First-principles data

| Compound | Case | Theory | Remark | Result |
|---|---|---|---|---|
| reduced-density amorphous InGaZnO₄ (ρ = 4.75 g cm⁻³) | O atom (bonded to 1 In, 1 Ga and 2 Zn; 2.91 Å from the defect) at an O vacancy holding two H (charge 0; as two H on metals; the missing O was bonded to 2 In and 1 Zn; nearest metals In at 2.1 Å, In at 2.5 Å, Zn at 2.5 Å, Zn at 2.6 Å and Zn at 3.7 Å) | LAK on r2SCAN geometries | such values missed their lab check; a learned potential made the glass | quadrupole coupling C_Q of ¹⁷O 2.87 MHz |
| bare CoSi2(111), ending in a Si-Co-Si trilayer | O atom (bonded to C, and to Si of the surface; accepting an H bond from O) of intact adsorbed hexafluoroacetylacetone (enol), coverage 0.91 per nm² | r2SCAN ΔSCF on r2SCAN+rVV10 geometries | its lab check passed, but had no case like this | core-level O 1s binding energy (from the Fermi level, calibrated to one measured line) 531.43 eV |
| gas-phase dissociation Zr(NMe2)(OH)⁺ → Zr(NMe2)⁺ (rearranged) + OH | - | ωB97M-V//ωB97X-D3(BJ) | not checked against measurements | dissociation energy at 0 K 5.52 eV |
| MeCpH adsorbed on α-cristobalite SiO2(101) with 4.9 single silanols per nm² | coverage 0.61 per nm², intact | r2SCAN+rVV10 | - | deformation energy of the surface 0.12 eV; deformation energy of the adsorbate 0.01 eV; interaction energy of the deformed adsorbate and surface -0.79 eV; nonlocal dispersion term of the adsorption energy -0.28 eV |